Computed values

crystal & system & method & remark & result \\
\hline
a free-standing (001) film of 6 cation layers cut from polar orthorhombic (Pca21) ZrO2 & polar axis c, 1×2 cell, with 2 × (OH⁻ added on the positive face and H⁺ added on the negative face), doped with 2 Dy for Zr and 1 O vacancy per 53 Å² cell, dopants in the outermost cation layer at the polarization's negative face & LDA on r2SCAN+rVV10 geometries & not checked against measurements; sensitive to the arrangement of H & change on doping in the vacuum-level step (polarization's positive face minus polarization's negative face) -0.22 eV \\
clean monoclinic HfO$_{2}$($\bar{1}$11) slab & Ta atom (bonded to 5 N, and to O of the surface) of intact adsorbed Ta(NMe2)5, coverage 0.76 per nm² & r2SCAN ΔSCF on r2SCAN+rVV10 geometries & not checked against measurements; partly dissociated, with a bond stretched by over 18%; less sure for a transition metal in a compound & core-level Ta 4f7/2 binding-energy shift (relative to Ta bonded to 5 N in gaseous Ta(NMe2)5) 1.01 eV; initial-state part of the Ta 4f7/2 shift (relative to Ta bonded to 5 N in gaseous Ta(NMe2)5) 1.96 eV; final-state (screening) part of the Ta 4f7/2 shift (relative to Ta bonded to 5 N in gaseous Ta(NMe2)5) -0.95 eV \\
zircon-type ZrSiO$_{4}$ & O-site N complexed with O-site F, charge -1, spin 1/2, about Cs symmetry, nucleus: O with 1 Si at 1.61 Å and 2 Zr at 2.19 to 2.21 Å, 2.21 Å from the atom with the most spin, mean of 2 alike & PBEsol on HSE06 geometries & this charge is never the stable one; the sign means little, as η is near 1 & quadrupole coupling eQVzz/h of ¹⁷O -2.43 MHz \\
cubic diamond (C) & substitutional W atom, charge +2, W relaxed off the site, no free-carrier scattering, 1e20 defects/cm³ & r2SCAN + T-matrix and Boltzmann transport & this method missed its lab check on dopants that give free carriers & lattice thermal conductivity at 200 K 413 W/(m K); lattice thermal conductivity at 400 K 310 W/(m K); lattice thermal conductivity at 600 K 300 W/(m K) \\
free-standing Hf$_{0.5}$Zr$_{0.5}$O$_{2}$ slab (parent phase: monoclinic P21/c, orientation: (011), cation layers: 8) & Hf and Zr in alternate planes, with 1 × (O added as a peroxide) on each face per 38 Å² cell & r2SCAN+rVV10 & not checked against measurements & effective coordination number in cation layer 1 (counted from the face with the higher vacuum level) 5.6; effective coordination number in cation layer 2 (counted from the face with the higher vacuum level) 6.4; effective coordination number in cation layer 3 (counted from the face with the higher vacuum level) 6.8; effective coordination number in cation layer 4 (counted from the face with the higher vacuum level) 6.7; effective coordination number in cation layer 5 (counted from the face with the higher vacuum level) 6.8; effective coordination number in cation layer 6 (counted from the face with the higher vacuum level) 6.8 \\
hydroxylated α-cristobalite SiO$_{2}$(101) (single silanols, 4.9 OH/nm²) & band of the Zr-O stretch of OH bonded to Zr (the lower in wavenumber of 2 such; 2 modes per cell) at the reacting site before the step Zr-O-H* + Hf(NMe2)4 → Zr-O-Hf(NMe2)3* + HNMe2 (earlier: ZrCl4 binds at O-H and loses Cl as HCl, then H2O replaces the grafted group's Cl with OH, releasing HCl (three times)), 1.6 nm² cell & rev-vdW-DF2 & such values missed their lab check in r2SCAN+rVV10; less sure, as it couples to atoms that were held & harmonic wavenumber (intensity-weighted mean) 554 cm-1 \\
heavily tin-doped InAlP$_{2}$ (P-4m2) with 12.5% aluminum-site substitution (1.4×10²¹ cm⁻³) & ordered alloy, periodic array of neutral dopants, at the undoped r2SCAN lattice, no spin-orbit coupling & HSE06 on r2SCAN geometries & not checked against measurements; its carriers are neither clearly free nor bound & calculated mean energy of the majority-spin Sn s level in the gap (above the valence band edge) 2.01 eV; calculated bottom of the majority-spin Sn s level in the gap (above the valence band edge) 1.82 eV; calculated top of the majority-spin Sn s level in the gap (above the valence band edge) 2.10 eV; filling of the majority-spin Sn s level in the gap 100 %; share on Sn of the majority-spin Sn s level in the gap 31 % \\
reaction SiH$_{3}$Cl* → SiH$_{3}$* + Cl* on Si-terminated NbSi$_{2}$(10$\bar{1}$2) precovered with 7.8 CH$_{3}$O per nm² & 1.53 nm² cell & optB88-vdW//rev-vdW-DF2 & the same calculation in rev-vdW-DF2 missed its lab check on clean surfaces' barriers; the surface itself rearranges; an adsorbed state may be short-lived; it may split as it lands; the saddle has no imaginary mode on a rigid slab; the layer rearranges into a higher form than its reference, and a lower one may exist; the barrier may be too low, as DFT didn't follow the whole path & activation barrier from the adsorbed reactant 2.01 eV \\